LaFe2As2 (I4/mmm) was studied in DFT-r2SCAN, where its bulk modulus equals 88 GPa.
Within DFT-r2SCAN, orthorhombic Ba₃Zn₄Ge₄ (Immm, #71) is found to have an interband imaginary permittivity ε″ at 0.5 eV of 20, an interband imaginary permittivity ε″ at 0.75 eV of 15, an interband imaginary permittivity ε″ at 1 eV of 15, an interband imaginary permittivity ε″ at 1.25 eV of 13, an interband imaginary permittivity ε″ at 1.5 eV of 17 and an interband imaginary permittivity ε″ at 2 eV of 20.
monoclinic Ca(OH)₂ (C2/c, #15) was studied in DFT-r2SCAN, where its elastic constant C44 equals 28.9 GPa, its elastic constant C55 equals 32.9 GPa, its elastic constant C66 equals 35.8 GPa, its elastic constant C15 equals -2.7 GPa, its elastic constant C25 equals -8.1 GPa and its elastic constant C35 equals -8.1 GPa.
Within DFT-r2SCAN, tetragonal Sc₄CuIn₃ (P4/mmm, #123) is found to have a bulk modulus of 77 GPa.
La3InTe2 (Immm) was studied in DFT-HSE06, where its calculated E_gap equals 0.00 eV.
triclinic Li₂CuP₄O₁₂ (P1̄, #2) was studied in DFT-r2SCAN, where its magnetization equals 0.052 T.
triclinic Co₂GeF₈ (P1̄, #2) was studied in r2SCAN+U, where its density of states effective mass for electrons equals 34 m_0, its Nc at room temperature equals 5e+21 per cm³, its energy offset of the next same-spin conduction band equals 0.02 eV, its mdh* equals 25 m_0, its effective density of states for holes at room temperature equals 3e+21 per cm³ and its energy separation to the next valence band of the same spin equals 0.03 eV.
Within DFT-r2SCAN, rhombohedral KZn(BH₄)₃ (R3, #146) is found to have a r²SCAN bandgap excluding SOC of 6.55 eV.
Within r2SCAN+U+rVV10, K2CoBr2Cl4 (C2/m) is found to have a worst-axis ρ0λ of 103 ×10⁻¹⁶ Ω m² and a transport spin polarization Pt of 94 %.
hexagonal Nd₄FeOS₆ (P6₃mc, #186) was studied in DFT-r2SCAN, where its Nd 5d orbital occupancy per atom equals 1.5, its neodymium 5d band centre (filled states only, valence band top at zero) equals -3.25 eV, its Fe 3d orbital occupancy per atom equals 6.3, its iron 3d band centre (filled states only, valence band top at zero) equals -3.12 eV, its O 2p orbital occupancy per atom equals 4.8 and its oxygen 2p band centre (filled states only, valence band top at zero) equals -4.04 eV.
Within r2SCAN+U, orthorhombic MgNiMnO(PO₄)₂ (Pnma, #62) is found to have a cell volume per atom of 10.8 Å³/atom.
monoclinic NbOIBrCl (C2, #5) was studied in r2SCAN+rVV10, where its Br 4p orbital occupancy per atom equals 5.2, its bromine 4p band centre (filled states only, valence band top at zero) equals -2.15 eV, its Cl 3p orbital occupancy per atom equals 5.4 and its chlorine 3p band centre (filled states only, valence band top at zero) equals -3.04 eV.